DFT results

Q: What does r2SCAN meta-GGA give for rhombohedral ScNbNi2Sn2 (R3m)?
A: The modulus of rigidity is 78 GPa and the Young's modulus of elasticity is 194 GPa.

Task: estimate the r²SCAN+rVV10 result for monoclinic RbMn3CrO8 (Cm).
Answer: modulus of rigidity 65 GPa and Young's modulus of elasticity 172 GPa

Task: estimate the DFT (PBE) result for cubic TaRe (Pm-3m).
Answer: modulus of rigidity 147 GPa and Young's modulus of elasticity 375 GPa

Q: What does r2SCAN meta-GGA give for cubic lead hexaboride (Pm-3m)?
A: The modulus of rigidity is 94 GPa and the Young's modulus of elasticity is 234 GPa.

Q: What does r²SCAN+rVV10 give for orthorhombic CsAgCd2F6 (Pmc21)?
A: The modulus of rigidity is 16 GPa and the Young's modulus of elasticity is 45 GPa.

Task: estimate the r²SCAN+U result for tetragonal CoNbO4 (I41md).
Answer: modulus of rigidity 111 GPa and Young's modulus of elasticity 288 GPa

Q: What does r2SCAN meta-GGA give for CrNiAs (P-62m)?
A: The modulus of rigidity is 68 GPa and the Young's modulus of elasticity is 175 GPa.

Task: estimate the r2SCAN meta-GGA result for cubic Re3Al (Fm-3m).
Answer: modulus of rigidity 110 GPa and Young's modulus of elasticity 296 GPa

Q: What does r2SCAN meta-GGA give for tetragonal Na2HgO2 (I4/mmm)?
A: The modulus of rigidity is 25 GPa and the Young's modulus of elasticity is 63 GPa.

Q: What does r2SCAN meta-GGA give for orthorhombic Ba4MgO5 (Cmc21)?
A: The modulus of rigidity is 20 GPa and the Young's modulus of elasticity is 52 GPa.

Q: What does r2SCAN meta-GGA give for hexagonal LuHS (P-6m2)?
A: The modulus of rigidity is 82.3 GPa and the Young's modulus of elasticity is 195 GPa.

Task: estimate the r²SCAN+rVV10 result for rhombohedral lead metastannate (R-3).
Answer: modulus of rigidity 28 GPa and Young's modulus of elasticity 71 GPa